Pb6S5 (space group C2/m), holes by HSE06 with spin–orbit coupling → Seebeck coefficient at 600 K (doping 1e+18 per cm³) -14 μV/K, Seebeck coefficient at 600 K (doping 1e+19 per cm³) -12 μV/K, Seebeck coefficient at 600 K (doping 1e+20 per cm³) 9 μV/K, Seebeck coefficient at 600 K (doping 1e+21 per cm³) 46 μV/K
Ba2P2S6 (space group #14), positive charge carriers (holes) by HSE06 with spin–orbit coupling → Seebeck coefficient at 600 K (doping 1e+18 per cm³) 770 μV/K, Seebeck coefficient at 600 K (doping 1e+19 per cm³) 572 μV/K, Seebeck coefficient at 600 K (doping 1e+20 per cm³) 374 μV/K, Seebeck coefficient at 600 K (doping 1e+21 per cm³) 178 μV/K
NaSCN·2H2O (space group #15), positive charge carriers (holes) by HSE06 with spin–orbit coupling → Seebeck coefficient at 600 K (doping 1e+18 per cm³) 724 μV/K, Seebeck coefficient at 600 K (doping 1e+19 per cm³) 526 μV/K, Seebeck coefficient at 600 K (doping 1e+20 per cm³) 327 μV/K, Seebeck coefficient at 600 K (doping 1e+21 per cm³) 133 μV/K
BaGaAlS4 (space group P4/nbm), holes by r2SCAN with spin–orbit coupling → Seebeck coefficient at 600 K (doping 1e+18 per cm³) 692 μV/K, Seebeck coefficient at 600 K (doping 1e+19 per cm³) 494 μV/K, Seebeck coefficient at 600 K (doping 1e+20 per cm³) 300 μV/K, Seebeck coefficient at 600 K (doping 1e+21 per cm³) 122 μV/K